| crystal | space group | theory | result |
|---|---|---|---|
| Ac3Bi2Te | Immm | r2SCAN+rVV10 | mean energy of the filled bismuth 6p states measured from the Fermi level -2.45 eV; Te 5s PDOS per atom integrated over occupied states 1.6; mean energy of the filled tellurium 5s states measured from the Fermi level -12.17 eV; Te 5p PDOS per atom integrated over occupied states 4.4; mean energy of the filled tellurium 5p states measured from the Fermi level -3.98 eV |
| La3Bi5O12 | I-43m | DFT-r2SCAN | CBM effective mass 3.20 m0 |